First-principles data

crystal  symmetry  system  functional  result
ordered In0.5Ga0.5Te  -  2D sheet  GGA-PBE  mean distance to the nearest neighbour 2.724 Å; height between the outermost atoms 5.332 Å; lattice constant a 4.253 Å; mean distance from the Te site to its 3 nearest neighbours 2.799 Å
ZrSi  #194  +1.6% biaxial (0001) strain at constant perpendicular cell length  GGA-PBEsol  mean distance to the nearest neighbour 2.753 Å; shortest distance from Si to its first shell of neighbours 2.753 Å; longest distance from Si to its first shell of neighbours 2.753 Å
Tl2Ga2SbBi3  #6  fixed In2Ga2SbBi3 cell  GGA-PBEsol  mean distance to the nearest neighbour 3.046 Å; mean distance from the Tl site to its 12 nearest neighbours 3.409 Å
Mg4Pb4S7Se  #8  +1% biaxial (100) strain at constant perpendicular cell length  GGA-PBEsol  mean distance to the nearest neighbour 2.577 Å; shortest distance from Mg to its first shell of neighbours 2.447 Å; longest distance from Mg to its first shell of neighbours 2.657 Å
Ba2PbO4  Pbam  on the lattice of Sr2PbO4  GGA-PBEsol  mean distance to the nearest neighbour 2.252 Å; mean distance from the Ba site to its 7 nearest neighbours 2.606 Å
ordered Zr0.5Ti0.5Si  #31  +3% strain along the [100] axis, no transverse cell relaxation  GGA-PBE  mean distance to the nearest neighbour 2.579 Å; shortest distance from Ti to its first shell of neighbours 2.629 Å; longest distance from Ti to its first shell of neighbours 2.777 Å
TiCo6SiGe5  #183  +1.5% strain along the [0001] axis, no transverse cell relaxation  GGA-PBEsol  mean distance to the nearest neighbour 2.431 Å; shortest distance from Si to its first shell of neighbours 2.535 Å; longest distance from Si to its first shell of neighbours 2.571 Å
MnFeNi6  P4/mmm  +1.5% biaxial strain in the (001) plane, other dimensions held  GGA-PBE  mean distance to the nearest neighbour 2.522 Å; shortest distance from Ni to its first shell of neighbours 2.511 Å; longest distance from Ni to its first shell of neighbours 2.557 Å
WTeSe  -  2D sheet, biaxial in-plane strain ε = +2.25%  GGA-PBEsol  mean distance to the nearest neighbour 2.597 Å; height between the outermost atoms 3.706 Å; shortest distance from W to its first shell of neighbours 2.537 Å; longest distance from W to its first shell of neighbours 2.720 Å
ordered Mg0.5Zn0.5Se  #160  +3% strain along the [0001] axis, no transverse cell relaxation  GGA-PBEsol  mean distance to the nearest neighbour 2.500 Å; shortest distance from Mg to its first shell of neighbours 2.553 Å; longest distance from Mg to its first shell of neighbours 2.631 Å
Ge3N4  P31c  -2.4% biaxial strain in the (0001) plane, other dimensions held  GGA-PBEsol  mean distance to the nearest neighbour 1.812 Å; shortest distance from N to its first shell of neighbours 1.805 Å; longest distance from N to its first shell of neighbours 1.829 Å
MoWS2Se2  -  2D sheet, biaxial in-plane strain ε = +0.8%  GGA-PBE  mean distance to the nearest neighbour 2.459 Å; height between the outermost atoms 3.434 Å; shortest distance from Se to its first shell of neighbours 2.543 Å; longest distance from Se to its first shell of neighbours 2.567 Å